DFT results

an SnS-type monolayer of Pb2STe (Pb and S above, Pb and Te below), relaxed from a polar start by r2SCAN (remark: not checked against measurements) => effective charge per metal atom averaged over the polar displacement 4.0 e